Simulation summary

formula	space group	expt.	method	remark	calculated VBM–CBM gap [eV]
zircon-type ErCrO4	-	-	r2SCAN+U	4f levels left out	0.4
PuNi3-type YIr3	-	band gap 0 eV (a metal, no gap)	DFT (r2SCAN)	-	0.0
monoclinic BaP2	P2_1/c, #14	-	hybrid DFT (HSE06)	-	1.1
tetragonal AgMg2GaTe4	I-42m, #121	-	DFT (r2SCAN)	-	1.7
tetragonal Cd2TeS	P-4m2, #115	-	hybrid DFT (HSE06)	-	1.4
kyawthuite (BiSbO4)	C2/c	-	hybrid DFT (HSE06)	-	4.3
orthorhombic NbW2	Fmmm, #69	-	DFT (r2SCAN)	-	0.0
La2BiN	P4/nmm	-	optB86b-vdW	-	0.0
calcium oxide	-	band gap 7.0 eV	r2SCANh	-	5.1
hexagonal InAlO3	P6_3/mmc, #194	-	hybrid DFT (HSE06)	-	4.1
pseudobrookite-type aluminum titanate	-	-	DD-RSH-CAM	-	6.6
monoclinic Li3ErI6	C2, #5	-	hybrid DFT (HSE06)	4f levels left out	4.2
trigonal Th2N2Se	P-3m1, #164	-	hybrid DFT (HSE06)	-	2.3
orthorhombic Al2CS	Pna2_1, #33	-	DD-r2SCANH	-	4.1
rhombohedral ZnHfO3	R3c, #161	-	TASK	-	5.4
trigonal Sc4Cr2O9	P-3c1, #165	-	hybrid DFT (HSE06)	-	4.8
cubic GeSi7	P-43m, #215	-	an optimally tuned hybrid with spin-orbit coupling	-	0.9
monoclinic rubidium lithium molybdate	Cc, #9	-	hybrid DFT (HSE06)	-	6.1
orthorhombic Cs2P3	Fmmm, #69	-	HSEsol	-	1.4
trigonal CsBiMnCl6	P312, #149	-	hybrid DFT (HSE06)	-	4.7
monoclinic cadmium metagermanate	C2/c, #15	-	hybrid DFT (HSE06)	-	3.3
orthorhombic BaIn2Te4	Cccm, #66	-	hybrid DFT (HSE06)	-	1.7
Cs3Bi7Se12	Cm	-	hybrid DFT (HSE06)	-	1.2
Mg3ZnTe4	P-43m	-	hybrid DFT (HSE06)	-	2.8